First-principles data

compound & symmetry & case & functional & length of the most stretched Ti–N bond at 12.5% tensile strain [angstrom] \\
\hline
TiN & Fm3̄m, #225 & constant hydrostatic P = −2 GPa, tension ∥ [111], other σij relaxed, σ and ε referenced to the state under P alone & DFT (r2SCAN) & 2.182 \\